{"formula": "Mo2Ag2NiAl3", "sg": "P4mm", "xc": "DFT-PBEsol", "lowest optical phonon at the zone centre (negative if imaginary) [cm⁻¹]": 100.4}
{"formula": "ordered Cd0.75Hg0.25S0.5Te0.5", "sg": "R3m, rhombohedral", "xc": "DFT (r2SCAN)", "formation energy [eV per atom]": -0.53}
{"formula": "Sb2OS2", "sg": "C2/m", "xc": "HSE06+D3", "calculated band gap [eV]": 1.90}
{"formula": "SnCo6Cr", "sg": "P4/mmm, tetragonal", "xc": "MS1", "remark": "doubtful", "volume [Å³ per atom]": 12.7}